Computed values

r²SCAN predicts that diffusion of interstitial helium in zirconium nitride [Fm-3m, #225] (at the highest saddle for diffusion in three dimensions, He next to 2 Zr and 2 N) has a vibrational energy ħω of He in the fixed host (lower of two modes across the path) of 120 meV and a vibrational energy ħω of He in the fixed host (higher of two modes across the path) of 122 meV.

r²SCAN gives He migration by the interstitial mechanism in Ti [P63/mmc] (at the highest saddle for diffusion within the (001) plane, He next to 3 Ti) a vibrational energy ħω of He in the fixed host (lower of two modes across the path) of 49 meV and a vibrational energy ħω of He in the fixed host (higher of two modes across the path) of 51 meV.

r²SCAN gives one He atom captured by the V monovacancy in vanadium disilicide [P6222, #180] (He next to 10 Si and 4 V) a vibrational energy ħω of He in the fixed host (lowest of three modes) of 69 meV, a vibrational energy ħω of He in the fixed host (middle of three modes) of 77 meV and a vibrational energy ħω of He in the fixed host (highest of three modes) of 78 meV.

r²SCAN predicts that He trapped at a vacancy of N in Ta2N [P-31m] (the lowest of the inequivalent N sites, He next to 3 Ta) has a vibrational energy ħω of He in the fixed host (lowest of three modes) of 43 meV, a vibrational energy ħω of He in the fixed host (middle of three modes) of 84 meV and a vibrational energy ħω of He in the fixed host (highest of three modes) of 84 meV.